| compound | theory | remark | ΔH_rxn(298 K) [eV] |
|---|---|---|---|
| the reaction Mo((CH3)3CN)2Cl2(g) + 1/2 Si2H6(g) → Mo(s) + 2 CH3C(CH2)CH3(g) + SiCl2(g) + 5/2 H2(g) + N2(g) | ωB97M(2) with measured sublimation enthalpies | the same calculation in ωB97M-V missed its lab check | 1.64 |
| the reaction Cu(P(CH3)3)Cp(g) + [Al(CH3)2Cl]2(g) → Cu(s) + AlCp(g) + Al(CH3)Cl2(g) + P(CH3)3(g) + 3 CH3(g) | ωB97M-V with measured sublimation enthalpies | this method missed its lab check | 7.14 |